Simulation summary

* Al4MgSe8Zn (#216): PBEsol+U (remark: doubtful: it includes the strain energy of another functional's geometry) energy of mixing from ZnAl2Se4 and MgAl2Se4 in the Fd-3m structure 3.926 meV/atom